Calculated properties

At the RPBE + a Boltzmann size-effect model level, L12 LaSn3 (Fuchs–Sondheimer p = 0, no grain-boundary scattering, averaged over orientations) (remark: not checked against measurements; its bulk resistivity comes from a calculation that missed its lab check; the lattice has imaginary phonons at 295 K in one or more functionals) shows a square-wire resistivity at 295 K and 5 nm linewidth of 43.7 μΩ-cm, a square-wire resistivity at 295 K and 10 nm linewidth of 33.5 μΩ-cm, a square-wire resistivity at 295 K and 20 nm linewidth of 28.6 μΩ-cm and a square-wire resistivity at 295 K and 50 nm linewidth of 25.8 μΩ-cm. According to r2SCAN + a Boltzmann size-effect model, NiSi2 (Fm-3m) ((110) top surface, current along [1-10], single crystal with fully diffuse surfaces) (remark: not checked against measurements; its bulk resistivity comes from a calculation that missed its lab check) has a square-wire resistivity at 295 K and 5 nm linewidth of 43.3 μΩ-cm, a square-wire resistivity at 295 K and 10 nm linewidth of 27.1 μΩ-cm and a square-wire resistivity at 295 K and 20 nm linewidth of 19.0 μΩ-cm. At the RPBE + a Boltzmann size-effect model level, ScNi (Pm-3m, No. 221) (Fuchs–Sondheimer p = 0, no grain-boundary scattering, averaged over orientations) (remark: not checked against measurements; its bulk resistivity comes from a calculation that missed its lab check) shows a square-wire resistivity at 295 K and 5 nm linewidth of 23.8 μΩ-cm, a square-wire resistivity at 295 K and 10 nm linewidth of 15.8 μΩ-cm, a square-wire resistivity at 295 K and 20 nm linewidth of 11.9 μΩ-cm and a square-wire resistivity at 295 K and 50 nm linewidth of 9.69 μΩ-cm. At the r2SCAN + a Boltzmann size-effect model level, NiAs-type CuSn (Fuchs–Sondheimer p = 0, no grain-boundary scattering, averaged over orientations) (remark: not checked against measurements; its bulk resistivity comes from a calculation that missed its lab check) shows a square-wire resistivity at 295 K and 5 nm linewidth of 24.1 μΩ-cm, a square-wire resistivity at 295 K and 10 nm linewidth of 15.0 μΩ-cm, a square-wire resistivity at 295 K and 20 nm linewidth of 10.3 μΩ-cm and a square-wire resistivity at 295 K and 50 nm linewidth of 7.54 μΩ-cm. According to r2SCAN + SOC + a Boltzmann size-effect model, tetragonal YC2 (I4/mmm) (averaged over orientations, single crystal with fully diffuse surfaces) (remark: not checked against measurements; its bulk resistivity comes from a calculation that missed its lab check) has a square-wire resistivity at 295 K and 5 nm linewidth of 36.5 μΩ-cm, a square-wire resistivity at 295 K and 10 nm linewidth of 25.5 μΩ-cm, a square-wire resistivity at 295 K and 20 nm linewidth of 20.0 μΩ-cm and a square-wire resistivity at 295 K and 50 nm linewidth of 16.9 μΩ-cm. At the r2SCAN + a Boltzmann size-effect model level, Ni5Al3 (Cmmm, No. 65) ((100) top surface, current along [001], single crystal, fully diffuse surfaces, setting with a < b) (remark: not checked against measurements; its bulk resistivity comes from a calculation that missed its lab check) shows a square-wire resistivity at 295 K and 5 nm linewidth of 29.4 μΩ-cm, a square-wire resistivity at 295 K and 10 nm linewidth of 20.4 μΩ-cm and a square-wire resistivity at 295 K and 20 nm linewidth of 15.6 μΩ-cm. According to r2SCAN + a Boltzmann size-effect model, ZrSi2-type HfSi2 ((100) single crystal, in-plane transport perpendicular to [001], fully diffuse surface scattering (p = 0)) (remark: not checked against measurements; its bulk resistivity comes from a calculation that missed its lab check) has a square-wire resistivity at 295 K and 5 nm linewidth of 130 μΩ-cm, a square-wire resistivity at 295 K and 10 nm linewidth of 83.0 μΩ-cm and a square-wire resistivity at 295 K and 20 nm linewidth of 59.0 μΩ-cm. At the r2SCAN + a Boltzmann size-effect model level, Zr2Si (I4/mcm, No. 140) ((110) single crystal, in-plane transport perpendicular to [001], fully diffuse surface scattering (p = 0)) (remark: not checked against measurements; its bulk resistivity comes from a calculation that missed its lab check) shows a square-wire resistivity at 295 K and 5 nm linewidth of 87.3 μΩ-cm, a square-wire resistivity at 295 K and 10 nm linewidth of 59.4 μΩ-cm and a square-wire resistivity at 295 K and 20 nm linewidth of 45.0 μΩ-cm. At the r2SCAN + a Boltzmann size-effect model level, theta-CuAl2 (I4/mcm, No. 140) ((110)-oriented single crystal, current direction [001], completely diffuse boundary scattering at the surfaces) (remark: not checked against measurements; its bulk resistivity comes from a calculation that missed its lab check) shows a square-wire resistivity at 295 K and 5 nm linewidth of 17.9 μΩ-cm, a square-wire resistivity at 295 K and 10 nm linewidth of 11.8 μΩ-cm and a square-wire resistivity at 295 K and 20 nm linewidth of 8.58 μΩ-cm. According to r2SCAN + a Boltzmann size-effect model, CaCu4In (F-43m, No. 216) (Fuchs–Sondheimer p = 0, no grain-boundary scattering, averaged over orientations) (remark: not checked against measurements; its bulk resistivity comes from a calculation that missed its lab check) has a square-wire resistivity at 295 K and 5 nm linewidth of 38.9 μΩ-cm, a square-wire resistivity at 295 K and 10 nm linewidth of 26.4 μΩ-cm, a square-wire resistivity at 295 K and 20 nm linewidth of 20.1 μΩ-cm and a square-wire resistivity at 295 K and 50 nm linewidth of 16.5 μΩ-cm. At the r2SCAN + SOC + a Boltzmann size-effect model level, YMgCu4 (F-43m, No. 216) (Fuchs–Sondheimer p = 0, no grain-boundary scattering, averaged over orientations) (remark: not checked against measurements; its bulk resistivity comes from a calculation that missed its lab check) shows a square-wire resistivity at 295 K and 5 nm linewidth of 40.2 μΩ-cm, a square-wire resistivity at 295 K and 10 nm linewidth of 26.5 μΩ-cm, a square-wire resistivity at 295 K and 20 nm linewidth of 19.6 μΩ-cm and a square-wire resistivity at 295 K and 50 nm linewidth of 15.7 μΩ-cm. At the RPBE + a Boltzmann size-effect model level, Ru2Si (Pnma, No. 62) (Fuchs–Sondheimer p = 0, no grain-boundary scattering, averaged over orientations) (remark: not checked against measurements; its bulk resistivity comes from a calculation that missed its lab check) shows a square-wire resistivity at 295 K and 5 nm linewidth of 73.7 μΩ-cm, a square-wire resistivity at 295 K and 10 nm linewidth of 59.7 μΩ-cm, a square-wire resistivity at 295 K and 20 nm linewidth of 52.9 μΩ-cm and a square-wire resistivity at 295 K and 50 nm linewidth of 49.0 μΩ-cm. According to r2SCAN + a Boltzmann size-effect model, hcp Pb (P6_3/mmc, No. 194) ((10-10)-oriented single crystal, current direction [-12-10], completely diffuse boundary scattering at the surfaces) (remark: not checked against measurements; the phonons aren't converged; the lattice has imaginary phonons at 295 K in one or more functionals) has a square-wire resistivity at 295 K and 5 nm linewidth of 45.6 μΩ-cm, a square-wire resistivity at 295 K and 10 nm linewidth of 36.2 μΩ-cm and a square-wire resistivity at 295 K and 20 nm linewidth of 31.7 μΩ-cm. According to r2SCAN + a Boltzmann size-effect model, CaPd2P2 (I4/mmm, No. 139) ((100) single crystal, in-plane transport perpendicular to [010], fully diffuse surface scattering (p = 0)) (remark: not checked against measurements; its bulk resistivity comes from a calculation that missed its lab check) has a square-wire resistivity at 295 K and 5 nm linewidth of 25.3 μΩ-cm, a square-wire resistivity at 295 K and 10 nm linewidth of 18.2 μΩ-cm and a square-wire resistivity at 295 K and 20 nm linewidth of 14.7 μΩ-cm. At the r2SCAN + a Boltzmann size-effect model level, Li2PtIn (F-43m, No. 216) (Fuchs–Sondheimer p = 0, no grain-boundary scattering, averaged over orientations) (remark: not checked against measurements; its bulk resistivity comes from a calculation that missed its lab check) shows a square-wire resistivity at 295 K and 5 nm linewidth of 27.1 μΩ-cm, a square-wire resistivity at 295 K and 10 nm linewidth of 17.8 μΩ-cm, a square-wire resistivity at 295 K and 20 nm linewidth of 13.2 μΩ-cm and a square-wire resistivity at 295 K and 50 nm linewidth of 10.4 μΩ-cm. According to r2SCAN + a Boltzmann size-effect model, cuprostibite (Cu2Sb) ((001) single crystal, in-plane transport perpendicular to [100], fully diffuse surface scattering (p = 0)) (remark: not checked against measurements; its bulk resistivity comes from a calculation that missed its lab check) has a square-wire resistivity at 295 K and 5 nm linewidth of 29.3 μΩ-cm, a square-wire resistivity at 295 K and 10 nm linewidth of 18.8 μΩ-cm and a square-wire resistivity at 295 K and 20 nm linewidth of 13.5 μΩ-cm.